| Compound | System | Method | Remark | Reaction enthalpy at 298 K [eV] |
|---|---|---|---|---|
| reaction Ru(PhEt)(chd)(g) + 1/9 (CH3)3CNH2(g) → Ru(s) + 43/9 CH3CCH(g) + 1/9 HCN(g) | PhEt: ethylbenzene, chd: 1,3-cyclohexadiene | ωB97M(2) with measured sublimation enthalpies | the same calculation in ωB97M-V missed its lab check | 8.06 |
| reaction Mo(C6H6)(CO)3(g) + O3(g) → Mo(s) + C6H6(g) + 3 CO2(g) | - | ωB97M(2) with measured sublimation enthalpies | the same calculation in ωB97M-V missed its lab check | -9.44 |